- zinc-blende GaP (space group F-43m), N on P's site next to a vacancy of P, charge +1, atom: P with 4 Ga at 2.34 to 2.40 Å, 3.8 Å from the defect: r2SCAN meta-GGA ground-state q_Bader(P) -0.79 e, change in P Bader charge relative to the perfect crystal 0.01 e